{"compound": "monoclinic CoGeO3 (cobalt metagermanate)", "space_group": "C2/c", "system": "(001) surface plane, d_slab = 9.9 Å", "method": "GAM", "total magnetic moment per atom [μ_B/atom]": 0.60}